First-principles data

Task: estimate the r2SCAN ΔSCF on r2SCAN+rVV10 geometries result for a surface Hf atom (bonded to 3 O and 3 F, and to O of the adsorbate; 2.7 Å below the adsorbate-free surface's top heavy atom) beside intact adsorbed acetic acid on amorphous HfO2 with a surface fluorine density of 6.7 nm⁻² (adsorbate coverage of 0.84 per nm²) (remark: its lab check passed, but had no case like this; one small patch, and a learned potential made the glass; the surface is metastable, as it has a lower form; at best metastable, as a reacted form is lower; a bond of the surface opens; less sure for a transition metal in a compound).
Answer: hafnium 4f7/2 core-electron binding energy shift (ΔCEBE) from the same level in the substrate 0.68 eV, initial-state component of the Hf 4f7/2 binding energy shift with respect to the substrate line 0.47 eV and Hf 4f7/2 core-level shift from the substrate line (final-state part only) 0.21 eV